First-principles data

r2SCAN+rVV10 predicts that Sr₈P₅ (C2/m, No. 12) has a shortest Sr–P bond length of 2.89 angstrom. DFT-r2SCAN predicts that WRhZn (P4/nmm, No. 129) has an average volume per atom of 14.3 Å3/atom. DFT-r2SCAN gives Al4CO4 (Cmc21) an occupation n_3p per Al atom of 0.9, a mean energy of the filled aluminum 3p states measured from the valence band edge of -4.06 eV, an occupation n_2p per C atom of 4.1, a mean energy of the filled carbon 2p states measured from the valence band edge of -0.48 eV, an occupation n_2p per O atom of 5.2 and a mean energy of the filled oxygen 2p states measured from the valence band edge of -3.49 eV. r2SCAN shifted to the HSE06 gap+SOC gives Cd₂At₃Br (Pmm2, No. 25) a na(589 nm) of 2.37, a refractive index along the b axis at 589 nm of 2.64 and a refractive index for 589 nm light polarised parallel to the c-axis of 2.63.